{"compound": "surface reaction CCCCHO(ads) + O(ads) → CCCCO(ads) + OH(ads) on Ru(10-11)", "method": "harmonic transition-state theory on r2SCAN+rVV10//rev-vdW-DF2", "remark": "the same calculation in rev-vdW-DF2 missed its lab check on barriers", "log10 of the forward rate constant in s⁻¹ at 200 °C, per site at unit coverages": -7.3, "log10 of the forward rate constant in s⁻¹ at 300 °C, per site at unit coverages": -3.6, "log10 of the forward rate constant in s⁻¹ at 400 °C, per site at unit coverages": -0.9, "common logarithm of the rate constant of the back reaction in s⁻¹ per site, at 300 °C and unit coverages": 1.5}
{"compound": "the reaction (CH3)2NNH2* → CH3N(CH2)NH2* + H* on Mo(110) precovered with 1.8 CH2CHCHCH2 per nm²", "system": "1.12 nm² cell", "method": "harmonic transition-state theory on r2SCAN+rVV10//rev-vdW-DF2", "remark": "the same calculation in rev-vdW-DF2 missed its lab check on clean surfaces' barriers; may be too fast, as any rise to the separated fragments isn't counted", "log10(k_f/s⁻¹) at 200 °C": 10.1, "log10(k_f/s⁻¹) at 300 °C": 10.5, "log10(k_f/s⁻¹) at 400 °C": 10.8}